| crystal | system | functional | remark | result |
|---|---|---|---|---|
| amorphous In-Ga-O with In:Ga = 1:5 | Ga atom (bonded to 4 O at 1.82 to 1.89 Å) (the highest in coupling of 4 such), non-defective cell, melt-quench realization 4 | HSE06 on r2SCAN geometries | such values missed their lab check; a learned potential made the glass | gallium-71 quadrupolar coupling C_Q 17.5 MHz |
| amorphous Ga-Zn-O with Ga:Zn = 5:1 | Ga atom (bonded to 4 O; 3.30 Å from the defect) at interstitial H (charge -1; as H on metal; nearest metals Ga at 1.6 Å, Ga at 2.3 Å, Ga at 2.8 Å, Ga at 2.9 Å and Zn at 3.0 Å) | r²SCAN | such values missed their lab check; a learned potential made the glass; usually not the lowest form at this charge | gallium-71 quadrupolar coupling C_Q -14.2 MHz; η (EFG) 0.78 |